DFT results

According to r²SCAN, triclinic LaAg2ZnF8 (space group P-1, #2) has a site moments (Ag) of 0.31 μB.

At the r²SCAN level, tetragonal Rb3ZnF6 (space group I4/m, #87) shows a site moments (Zn) of 0.30 μB.

According to r²SCAN, cubic NiRhPtSn (space group F-43m, #216) has a site moments (Ni) of 0.59 μB, a site moments (Rh) of -0.13 μB and a site moments (Pt) of -0.04 μB.

At the r²SCAN+rVV10 level, orthorhombic RbHgNpTe3 (space group Cmcm, #63) shows a site moments (Np) of 3.86 μB.